Computed values

Calculations on model 2 of the a-SiO₂/a-InGaZnO₄ interface with a nearby oxygen vacancy (1.2 Å into the amorphous InGaZnO4 from interface 1, total charge +2, reaction: H in the O vacancy + H on a nearby anion → the vacancy + H2) with HSE06 + transition-state theory with a kT/h prefactor (remark: one path at one site in one model; the reactants have a lower arrangement; not checked against measurements) yield a log10 of the zero-point-corrected forward rate per second (at 125 °C) of 1.8 and a log10 of the zero-point-corrected forward rate per second (at 400 °C) of 6.6.
Calculations on a Si dangling bond back-bonded to three N atoms near the interface of Si₃N₄ on the polar faces of GaN (1.0 Å into the amorphous Si3N4 from interface 2, the N face, (000-1), of GaN against Si3N4, total charge 0, reaction: Si-H → bare Si + H on a nearby anion) with r²SCAN + transition-state theory with a kT/h prefactor (remark: one path at one site in one model; the bonds that change differ from those named; not checked against measurements) yield a log10 of the zero-point-corrected forward rate per second (at 125 °C) of -9.4, a log10 of the zero-point-corrected forward rate per second (at 400 °C) of -0.1, a log10 of the zero-point-corrected reverse rate per second (at 125 °C) of 8.0 and a log10 of the zero-point-corrected reverse rate per second (at 400 °C) of 10.2.
With HSE06 + transition-state theory with a kT/h prefactor, we obtain for an O vacancy near the interface of amorphous Al2O3 on amorphous In3GaZn2O8 (5.1 Å into the amorphous Al2O3 from interface 2, total charge 0, reaction: the O vacancy + H2 → 2 H on its cations) (remark: one path at one site in one model; not checked against measurements) a log10 of the zero-point-corrected forward rate per second (at 125 °C) of 1.7, a log10 of the zero-point-corrected forward rate per second (at 400 °C) of 6.5, a log10 of the zero-point-corrected reverse rate per second (at 125 °C) of -6.3 and a log10 of the zero-point-corrected reverse rate per second (at 400 °C) of 1.8.
Calculations on a Si dangling bond (backed by three Si, a centre of the Pb family) near the interface of Si(001) surface covered with Si₂N₂O (0.8 Å into the Si from interface 1, total charge 0, reaction: Si-H + H2O → Si-OH + H2) with HSE06 + transition-state theory with a kT/h prefactor (remark: one path at one site in one model; the bonds that change differ from those named; not checked against measurements) yield a log10 of the zero-point-corrected forward rate per second (at 125 °C) of -12.8, a log10 of the zero-point-corrected forward rate per second (at 400 °C) of -2.1, a log10 of the zero-point-corrected reverse rate per second (at 125 °C) of -16.0 and a log10 of the zero-point-corrected reverse rate per second (at 400 °C) of -3.9.
Calculations on a Si dangling bond (backed by two C and one N) near the interface of nitrided SiO2 on 4H-SiC(11-20) (0.6 Å into the 4H-SiC from interface 1, total charge 0, reaction: Si• + H2 → Si-H + H) with HISS + transition-state theory with a kT/h prefactor (remark: one path at one site in one model; the same calculation in HSE06 missed its lab check) yield a log10 of the zero-point-corrected forward rate per second (at 125 °C) of 7.3 and a log10 of the zero-point-corrected forward rate per second (at 400 °C) of 9.9.
With HSE06 + transition-state theory with a kT/h prefactor, we obtain for an N dangling bond (backed by two Si) near the interface of Si3N4 on Si(001) (0.1 Å into the amorphous Si3N4 from interface 1, total charge +1, reaction: N-H → bare N + H in a nearby bond) (remark: one path at one site in one model; a carrier stays in the bands, so the reacting atoms have another charge; not checked against measurements) a log10 of the zero-point-corrected forward rate per second (at 125 °C) of -17.0, a log10 of the zero-point-corrected forward rate per second (at 400 °C) of -4.5, a log10 of the zero-point-corrected reverse rate per second (at 125 °C) of 4.3 and a log10 of the zero-point-corrected reverse rate per second (at 400 °C) of 8.0.
With HSE06 + transition-state theory with a kT/h prefactor, we obtain for an O vacancy near the interface of amorphous Al2O3 on bixbyite In2O3(001) (1.2 Å into the amorphous Al2O3 from interface 1, total charge +1, reaction: H in the O vacancy → the vacancy + H on a nearby anion) (remark: one path at one site in one model; may include a change elsewhere in the stack; not checked against measurements) a log10 of the zero-point-corrected forward rate per second (at 125 °C) of -4.7, a log10 of the zero-point-corrected forward rate per second (at 400 °C) of 2.8, a log10 of the zero-point-corrected reverse rate per second (at 125 °C) of 8.2 and a log10 of the zero-point-corrected reverse rate per second (at 400 °C) of 10.4.
With HSE06 + transition-state theory with a kT/h prefactor, we obtain for a Si dangling bond (backed by three Si, a model of the Pb1 centre) near the interface of Si(001) surface covered with Si₄O₅N₂ (1.0 Å into the Si from interface 2, total charge 0, reaction: Si-H → bare Si + H on a nearby anion) (remark: one path at one site in one model; this method missed its lab check) a log10 of the zero-point-corrected forward rate per second (at 125 °C) of -11.1 and a log10 of the zero-point-corrected forward rate per second (at 400 °C) of -1.1.
Calculations on SiO₂/Si(001) interface with a nearby oxygen vacancy (5.9 Å into the amorphous SiO2 from interface 1, total charge 0, reaction: Si-Si + HF → Si-F + H-Si) with r²SCAN + transition-state theory with a kT/h prefactor (remark: one path at one site in one model; not checked against measurements) yield a log10 of the zero-point-corrected forward rate per second (at 125 °C) of 6.3, a log10 of the zero-point-corrected forward rate per second (at 400 °C) of 9.3, a log10 of the zero-point-corrected reverse rate per second (at 125 °C) of -18.9 and a log10 of the zero-point-corrected reverse rate per second (at 400 °C) of -5.7.
Calculations on missing O atom near the interface of amorphous HfO₂ with amorphous In₂O₃ (2.4 Å into the amorphous In2O3 from interface 1, total charge +1, reaction: H in the O vacancy → the vacancy + H on a nearby anion) with HSE06 + transition-state theory with a kT/h prefactor (remark: one path at one site in one model; an end point may not be fully relaxed; may include a change elsewhere in the stack; not checked against measurements) yield a log10 of the zero-point-corrected forward rate per second (at 125 °C) of -3.9 and a log10 of the zero-point-corrected forward rate per second (at 400 °C) of 3.2.
Calculations on a Si dangling bond (backed by two O and one Si) near the interface of SiO2 on Si0.75Ge0.25(110) strained to Si (1.4 Å into the amorphous SiO2 from interface 1, total charge 0, reaction: Si-H + HF → Si-F + H2) with r²SCAN+rVV10 + transition-state theory with a kT/h prefactor (remark: one path at one site in one model; not checked against measurements) yield a log10 of the zero-point-corrected forward rate per second (at 125 °C) of -3.7 and a log10 of the zero-point-corrected forward rate per second (at 400 °C) of 3.3.
Calculations on an O vacancy near the interface of amorphous Al2O3 on amorphous InGaZn4O7 (2.6 Å into the amorphous InGaZn4O7 from interface 2, total charge +2, reaction: H in the O vacancy + H on a nearby anion → the vacancy + H2) with HSE06 + transition-state theory with a kT/h prefactor (remark: one path at one site in one model; the reactants have a lower arrangement; not checked against measurements) yield a log10 of the zero-point-corrected forward rate per second (at 125 °C) of 8.6 and a log10 of the zero-point-corrected forward rate per second (at 400 °C) of 10.6.